Calculated properties

- amorphous SiO2 surface with an OH density of 4.1 nm⁻², reaction RuCpEt(CO)2 → Ru(C5H5)Et(CO)* + CO (RuCpEt(CO)2 = dicarbonyl(cyclopentadienyl)(ethyl)ruthenium) at a full inhibitor layer of acetic acid (bound by AcOH + OH* → C2H3O2* + H2O; 3.4 per nm²), less one molecule per cell,, 1.45 nm² supercell: optB88-vdW//r2SCAN+rVV10 (remark: not checked against measurements; an unconfirmed saddle; one patch of a glass that a learned potential made; the slab has a lower form) transition-state energy relative to the separated reactants 1.29 eV, activation energy Ea referenced to the adsorbed state 2.20 eV, transition-state energy difference between the inhibited and uninhibited surfaces (inhibited − uninhibited, each at its best site) 0.27 eV
- W(110) (clean surface), reaction [C8H17S]* + HfCp(NMe2)3 → NMe2* + [C8H17S]Hf(C5H5)(NMe2)2 (HfCp(NMe2)3 = (cyclopentadienyl)tris(dimethylamido)hafnium) at a full inhibitor layer of 1-octanethiol (bound by OctSH → C8H17S* + ½ H2; 6.1 per nm²), 10 Pa gas pressure, 1.48 nm² cell: transition-state theory on optB88-vdW//r2SCAN+rVV10 (remark: not checked against measurements; an inhibitor lifts off the surface, over an unknown barrier; from a constrained structure, not a true saddle; with estimated vibrations) Arrhenius activation energy of the reaction from the adsorbed state at 250 °C 10.80 eV, log10 of the forward rate constant from the adsorbed state (s⁻¹) at 250 °C -95.9, log10 of the reaction probability at 250 °C -109.4
- amorphous HfO2 surface with an OH density of 6.7 nm⁻², reaction [C7H17NO2Si]H* + Hf(NMe2)4 → [C7H17NO2Si]Hf(NMe2)3* + HNMe2 (Hf(NMe2)4 = tetrakis(dimethylamido)hafnium) at a full inhibitor layer of (3-aminopropyl)triethoxysilane (bound by APTES + H* → SiC7H18NO2* + C2H6O; 1.7 per nm²), less one molecule per cell,, 10 Pa gas pressure, 1.19 nm² cell: transition-state theory on ωB97M-V//r2SCAN+rVV10 (remark: not checked against measurements; one patch of a glass that a learned potential made; the reference layer relaxed to a lower form; with estimated vibrations) log10 of the forward rate constant from the adsorbed state (s⁻¹) at 250 °C -4.7
- TiN(111) with θ(O) = 1 at the next N sites and θ(H) = 1/3 on top of the O, reaction O-H* + CoCp(CO)2 → O-Co(CO)2* + CpH (CoCp(CO)2 = dicarbonyl(cyclopentadienyl)cobalt), 0.93 nm² supercell: r2SCAN+rVV10 (remark: not checked against measurements; a structure isn't fully relaxed) ΔE_rxn (separated reactants → adsorbed products) -0.18 eV, energy of desorption of the volatile product 0.85 eV
- amorphous Si3N4 with 4.3 NH2 and 4.3 NH per nm², carrying the product of N-H* + Ru(acac)3 → N-Ru(acac)2* + Hacac, H2 adsorbed, 2.33 nm² cell, gas at 10 Pa: transition-state theory on r2SCAN+rVV10 (remark: not checked against measurements; one patch of a glass that a learned potential made; the slab has a lower form) log10 of the equilibrium site occupancy (fraction of sites) by the intact molecule at 250 °C, neglecting reactions -7.5
- Cu(111) (clean surface), reaction [C6H6N]* + TiI4 → I* + [C6H6N]TiI3 at a full inhibitor layer of aniline (bound by aniline → C6H6N* + ½ H2; 5.4 per nm²), 10 Pa gas pressure, 1.48 nm² cell: transition-state theory on r2SCAN+rVV10 (remark: not checked against measurements; a lower path may exist; from a constrained structure, not a true saddle; with estimated vibrations) log10(A / s⁻¹) for the reaction from the adsorbed state at 400 °C 13.1, log10 of the forward rate constant from the adsorbed state (s⁻¹) at 400 °C -35.9
- Ru(0001) (clean surface), tricarbonyl(trimethylenemethane)ruthenium adsorbed on a full inhibitor layer of diethyl sulfide (bound by Et2S → C2H5S* + C2H5*; 2.5 per nm²), 10 Pa gas pressure, 1.57 nm² cell: transition-state theory on rev-vdW-DF2//r2SCAN+rVV10 (remark: not checked against measurements; with estimated vibrations) log10 of the equilibrium site occupancy (fraction of sites) by the intact molecule at 250 °C, neglecting reactions -8.8
- Pt(111) (clean surface), reaction C4H10O3P* → C4H9O3P + H* at a full inhibitor layer of butylphosphonic acid (bound by BuPO3H2 → PC4H10O3* + ½ H2; 4.8 per nm²), 1.67 nm² supercell: optB88-vdW//r2SCAN+rVV10 (remark: r2SCAN+rVV10 missed its lab check on layers' densities and losses; the reference surface relaxed to a lower form) activation energy 0.89 eV, reaction energy to the adsorbed products 0.62 eV
- amorphous Al2O3 with 7.2 OH per nm², carrying the product of O-H* + Ru(acac)2(CO)2 → O-Ru(acac)(CO)2* + Hacac, reaction Ru(acac)(CO)2* + H2 → RuH(CO)2* + Hacac, 2.22 nm² supercell: rev-vdW-DF2//r2SCAN+rVV10 (remark: not checked against measurements; one patch of a glass that a learned potential made; the slab has a lower form) activation energy Ea referenced to the adsorbed state 0.92 eV, transition-state energy relative to the separated reactants 0.27 eV, ΔE_rxn (separated reactants → adsorbed products) -0.52 eV, reaction energy from the separated reactants to the separated products 0.33 eV, net reaction energy with reactants and products at infinite separation and the surface annealed 0.18 eV, energy of desorption of the volatile product 0.85 eV
- Mo(110), with half a layer of O in threefold hollows (2×1), reaction [C6H5N]H* + Ru(EtCp)2 → [C6H5N]Ru(EtCp)* + EtCpH (Ru(EtCp)2 = bis(ethylcyclopentadienyl)ruthenium) at a full inhibitor layer of aniline (bound by aniline → C6H6N* + ½ H2; 3.9 per nm²), 1.82 nm² cell, gas at 10 Pa: transition-state theory on rev-vdW-DF2//r2SCAN+rVV10 (remark: not checked against measurements; from a constrained structure, not a true saddle; with estimated vibrations) log10 of the forward rate constant from the adsorbed state (s⁻¹) at 250 °C -42.4
- NiAl(110) (clean surface), reaction MoO2Cl2 → MoO2Cl2* (between the inhibitors) at a full inhibitor layer of butanethiol (bound by BuSH → C4H9S* + ½ H2; 6.5 per nm²), less one molecule per cell,, 0.92 nm² supercell: rev-vdW-DF2//r2SCAN+rVV10 (remark: not checked against measurements; the reference layer relaxed to a lower form; the top may be a constrained point on the way into the layer) transition-state energy relative to the separated reactants 0.19 eV